DFT results

Task: estimate the r2SCAN+rVV10 result for Rb2LiSbCl6 (space group P-3m1).
Answer: magnetic moment 0.0 μB per atom

Task: estimate the r2SCAN meta-GGA result for trigonal Rb2Al2O7B2 (space group #149) (temperature: 300).
Answer: lattice thermal conductivity in its best direction at 300 K by the Boltzmann equation in r2SCAN 1.12 W/(m K), mean lattice thermal conductivity with one isotope of each element at 300 K by the Boltzmann equation in r2SCAN 0.99 W/(m K), share of the heat-carrying phonons' scattering that is by four-phonon collisions at 300 K by the Boltzmann equation in r2SCAN 29 % and free path beyond which half of the heat is carried at 300 K by the Boltzmann equation in r2SCAN 1.2 nm

Task: estimate the HSE06+D3 result for monoclinic TaKOBr4 (space group #5).
Answer: volume 26 Å³ per atom

Q: What does r2SCAN+rVV10 give for NaAcS2 (space group I41/amd)?
A: The formation energy is -2.1 eV per atom.

Task: estimate the r2SCAN meta-GGA result for K2NiF4-type Ca2GeO4.
Answer: density 4.42 g/cm³, energy above competing phases 99 meV/atom and cohesive energy 5.48 eV/atom
As measured, it has a density of 4.42 g/cm³ (K2NiF4 type, 298 K, X-ray density, X-ray powder diffraction).

Task: estimate the GW (G0W0@r2SCAN) result for orthorhombic TaScLi4O6 (space group #71).
Answer: calculated band gap 5.9 eV

Q: What does r2SCAN+rVV10 give for Rb2TeSeS (space group Cm)?
A: The formation energy is -1.0 eV per atom.

Task: estimate the r2SCAN meta-GGA result for orthorhombic GaRbO2 (space group #33).
Answer: electronic permittivity by r2SCAN 3.03